Calculated properties

## BaCa2MgSi2O8 (P-3), Fe substituting for Si, 1 in 6
r2SCAN+rVV10 results
remark: doubtful: the run may have ended in a false, metastable or unconverged electronic or spin state
calculated widest gap near the Fermi level: 1.830 eV
calculated gap between filled and empty levels: 0.000 eV

## tetragonal CoFeTi2Sb2 (I-42d)
PET-OMat-S (machine-learned potential) results
formation energy: -0.54 eV per atom

## AlB2-type ZrB2, point defect Cu_Zr, 12.5% Cu substitution
DFT (r2SCAN) results
lattice constant a: 3.146 Å
lattice constant c: 3.562 Å
mean distance from the doped site to its 12 nearest neighbours: 2.568 Å
change in volume per atom: -1.011 %

## scheelite-type MoCaO4
DFT (r2SCAN) results
hole mass (harmonic mean over directions): 2.155 m_e
shear modulus (Hill average): 41.18 GPa
Young's modulus (Hill average): 106.4 GPa
elastic constant C11: 151.8 GPa
elastic constant C12: 66.60 GPa
elastic constant C13: 50.29 GPa
measured: shear modulus = 39.84 GPa (293 K, Hill average from single-crystal elastic constants), Young's modulus = 103 GPa, C11 = 144.7 GPa (tetragonal, single crystal, 298 K), C12 = 66.4 GPa (tetragonal, single crystal, 298 K), C13 = 46.6 GPa (tetragonal, single crystal, 298 K)

## monoclinic Ga6PAs5(010) slab (Cm), t_film = 11.9 Å
PET-OMat-S+D3(BJ) (machine-learned potential) results
surface energy: 0.81 J/m²

## rhombohedral AlGa4As4Sb (R3m)
DFT-PBEsol results
formation energy: -0.28 eV per atom

## Fe13Sn2Ge (P4/mmm)
DFT (r2SCAN) results
formation energy: 0.03 eV per atom

## K2CdPbO4 (P2/m), neutral K vacancy (site 2 of 2), 32-atom cell, from the pure elements
DFT (r2SCAN) results
formation energy: 3.45 eV

## monoclinic B5P2AsSb2(100) slab (C2), t_film = 3.8 Å
DFT-PBEsol results
surface energy: 1.67 J/m²

## triclinic BiK3O4(110) slab (P-1), t_film = 7.6 Å
DFT (r2SCAN) results
electron affinity: 2.74 eV

## Ga2Pd4LaCa, (11-20)-oriented slab, ~9 Å thick, outermost Ca replaced by Sr
hybrid DFT (HSE06) results
remark: doubtful: this k-mesh is coarse for a metal
work function: 3.25 eV

## monoclinic AlGa3P3As (Pm), point defect Ga_P^0 (next to 2 Al and 2 Ga), 32-atom host supercell, chemical potentials taken from the elemental phases
DFT (LDA) results
remark: doubtful: it includes the strain energy of another functional's geometry
formation energy: 2.94 eV

## monoclinic TaZrHf2S8 (C2/m)
MACE-MPA-0 (machine-learned potential) results
remark: doubtful: it includes the strain energy of another functional's geometry
formation energy: -1.41 eV per atom

## monoclinic InCoTi2(100) slab (C2/m), t_film = 6.2 Å
DFT (LDA) results
density of states within about 0.2 eV of the Fermi level: 0.875 states/eV per atom

## cubic GaNi4Sc (F-43m), point defect Mn_Ni, substitution level 1/16
vdW-DF-cx results
remark: doubtful: it includes the strain energy of another functional's geometry
substitution energy: 0.56 eV

## orthorhombic K4Au2PBi (Amm2)
DFT (LDA) results
calculated band gap: 0.86 eV

## rhombohedral Sn4MgTe5(11-20) slab (R-3m), t_film = 6.6 Å
DFT (r2SCAN) results
surface energy: 0.40 J/m²

## Ta4Pb4SeS7 (Cm)
DFT-PBEsol results
calculated band gap: 0.00 eV

## IrAl6Si2 (P-62m), (10-10) surface, 17.3 Å film
DFT (r2SCAN) results
density of states within about 0.2 eV of the Fermi level: 0.195 states/eV per atom

## Sn3PtSSe7 (P1), Cl substituting for Se (site 7 of 7), 1 in 14
rev-vdW-DF2 results
lattice constant a: 3.820 Å
lattice constant b: 6.617 Å
lattice constant c: 12.29 Å
mean distance from the doped site to its 3 nearest neighbours: 2.801 Å
change in volume per atom: 0.781 %

## Mg2SnGeO6 (C2/m)
hybrid DFT (HSE06) results
density: 5.599 g/cm³
mean distance to the nearest neighbour: 1.974 Å
lattice constant a: 9.564 Å
lattice constant b: 2.903 Å
lattice constant c: 7.197 Å
β of the conventional cell: 94.33 °

## tetragonal Ga3IrCa(100) slab (I4mm), t_film = 6.3 Å
r2SCAN+SOC results
calculated band gap: 0.00 eV

## tetragonal InAg2BaSe4(100) slab (I-42m), t_film = 7.2 Å
hybrid DFT (HSE06) results
calculated band gap: 0.00 eV

## tetragonal PdTeI (P42/mmc), point defect Br_Te, substitution level 1/8
WC results
remark: doubtful: it includes the strain energy of another functional's geometry
substitution energy: -0.04 eV